Calculated properties

Crystal  Space group  Case  Method  Remark  Result  experiment
NiPt3Pd2Au2  Fmm2, no. 42  -  MACE-MPA-0 (machine-learned potential)  -  bulk modulus K 174 GPa  -
Hf3ZrO8  Pmm2  neutral Cu interstitial, 24-atom cell  DFT-PBEsol  doubtful: the moment doesn't fit the electron count, so bands are partly filled on this k-mesh  M_tot per cell 0.622 Bohr magnetons; max. atomic spin moment ms 0.145 Bohr magnetons  -
GeSnSTe  R3m  (11-20) surface, 8.3 Å film  SCAN  -  valence band maximum below the vacuum level 5.0 eV  -
ordered In0.6Ga0.4P0.6As0.4  Cm, no. 8  -  PET-MAD-S 1.6 (machine-learned potential)  -  lowest q = 0 optical phonon frequency ν_opt (minus sign if imaginary) 53.69 cm-1  -
MoOS  P4/nmm  -  PBE+D3(BJ)  -  computed electronic band gap 0.0 eV  -
HfTe2  P-3m1, no. 164  neutral interstitial H, 27 atoms per supercell  PBE+D3(BJ)  -  D(E) averaged from about 0.4 eV below to about 0.4 eV above EF 0.276 states/eV per atom  -
MgSiO3  R32  -  DFT-PBE  -  crystal density 3.736 g cm⁻³; mean NN distance 1.856 Å; a-axis length 4.895 Å; unit cell dimension c 12.90 Å; mean Si–neighbor distance (6 nearest neighbors) 1.834 Å  MgSiO3 (enstatite (orthorhombic), Pbca): density = 3.18 g/cm³ (synthetic)
Ba3S2Se  P-6m2, no. 187  La-on-Ba substitution (next to 3 S and 3 Se), 16.7% La doping  DFT (r2SCAN)  doubtful: the moment doesn't fit the electron count, so bands are partly filled on this k-mesh  computed max. energy gap near EF 1.730 eV; computed HOMO-LUMO gap 0.000 eV  -
SrCuNiAs2  I-4m2  -  DFT-PBEsol  -  computed electronic band gap 0.0 eV  -
Ta3W2C5  Immm, no. 71  -  revPBE  -  E_form -0.3 eV/atom  -
HfTi3N4  R-3m  Sn substituting for Ti (site 2 of 2), 1 in 12  DFT-PBE  -  D(E) averaged from about 0.4 eV below to about 0.4 eV above EF 0.428 states/eV per atom  -
ScBi2SbTe6  Cm  sheet, 2 layers  SCAN  doubtful  electron affinity 4.0 eV  -
NaBi3  Pm-3m  -  WC  -  D(E) averaged from about 0.4 eV below to about 0.4 eV above EF 0.540 states/eV per atom  -
Ti2HfCN2(110) surface  I4/mmm, no. 139  thickness t = 4.4 Å  DFT-PBE  -  mean NN distance 2.101 Å; distance between the top and bottom atomic planes of the slab 2.305 Å; shortest interatomic contact 2.047 Å  -
TiVN2  P4/mmm  (110) surface, 8.3 Å film  PET-OMat-S (machine-learned potential)  -  surface energy per unit area 0.9 J m⁻²  -
W2ReO9  Cmmm, no. 65  neutral vacant O site (site 3 of 4), 24-atom supercell, elemental reference states  rSCAN  doubtful: it includes the strain energy of another functional's geometry  ΔEf 4.3 eV  -